According to harmonic transition-state theory on optB88-vdW//rev-vdW-DF2, the reaction Hf(MeCp)2(CH3)* → Hf(MeCp)2* + CH3* on Hf/N-terminated HfN(100) (remark: the same calculation in rev-vdW-DF2 missed its lab check on barriers) has a log10(kf/s⁻¹) at 200 °C of 7.9, a log10(kf/s⁻¹) at 300 °C of 8.8, a log10(kf/s⁻¹) at 400 °C of 9.5 and a log10 of the reverse reaction rate per site in s⁻¹ at unit coverages and 300 °C of 5.7.
According to r2SCAN+rVV10, O-deficient orthorhombic Pca2_1 ZrO2 with uncompensated vacancies on 1.56% of the O sites (Zr32O63 cell, energetically most favorable orientation of this phase when held to the polar phase's (111) plane at -2% equibiaxial strain) (remark: not checked against measurements) has a total energy difference with respect to the Pca2_1 ferroelectric film of -0.3 meV per formula unit.
According to DD-r2SCAN, Ca on the Ga site neighboring P on the N site (Ca_Ga–P_N) in wurtzite gallium nitride (P63mc) (minimum-energy configuration at every charge state) (remark: the pair may not be bound; not checked against measurements) has a (0/-1) level relative to the valence band maximum of 1.35 eV, a d(ET − EV)/dp, 0/-1 level of 0 meV/GPa and a pressure coefficient of the (0/-1) transition level relative to the conduction band, as depth below the CBM of 37 meV/GPa.
As measured, Co (Fm-3m) has a mean surface energy of 2.282 J/m² (high temperature, near melting point). At the r2SCAN+rVV10 on rescaled PBEsol geometries level, the (2-1-10) surface of Co (P63/mmc) (unreconstructed, terrace ending in a close pair of planes, vicinal to (10-10), lowest-energy edge termination in PBEsol, whose least coordinated atom is Co with 7 neighbours) (remark: not checked against measurements) shows an E_surf of 2.79 J/m^2.
At the DFT-HSE06 level, Al on C's site next to Be on C's site in C (Fd-3m) (charge +1, spin 1, about C3v symmetry, nucleus: C with 3 C at 1.50 to 1.52 Å and 1 Al at 1.96 Å, with the most spin, mean of 3 alike) shows an A_iso(¹³C) of 36.6 MHz, an axial component b of the carbon-13 hyperfine tensor (A∥ = a + 2b) of 19.1 MHz, a spin density integrated over the atom's Voronoi cell of 0.327 electrons, a PAW-sphere s spin population of the atom of 0.017 electrons and an atomic p spin population ρp (PAW sphere) of 0.208 electrons.
According to DFT-r2SCAN, O diffusion along the coincidence interface of Ru(0001) with Si-terminated 3C-SiC(111) (near-coincidence 4:3 cell, rotated through 30°, SiC layer under 1.4% and 1.4% in-plane strain) (remark: this method missed its lab check; an idealized interface) has a relative energy of substitutional O, referenced to the most stable O state there of 0.47 eV and an energy of the O interstitial relative to the lowest-energy O configuration there of 0.00 eV.
According to DD-r2SCAN, C on the O site neighboring a H interstitial (C_O–H_i) in sapphire (alumina) (net spin moment: 1 μB for charge -2, 0 μB for charge -3) (remark: one charge is never the lowest (negative U); the pair isn't bound at some charges; the carrier changes its orbital on the way; from an extrapolated curve; such barriers missed their lab check, and real ones can be far lower) has a height of the crossing point above the initial-state minimum in the configuration coordinate diagram, hole capture at q = -3 of 1.53 eV.
At the rev-vdW-DF2 level, CH3NCH2 adsorbate on NiAl(100), Al-terminated (remark: this method missed its lab check on binding energies) shows an adsorption free energy in the harmonic approximation at 200 °C and 10 Pa of -1.33 eV, an adsorption free energy in the harmonic approximation at 300 °C and 10 Pa of -1.05 eV and an adsorption free energy in the harmonic approximation at 400 °C and 10 Pa of -0.77 eV.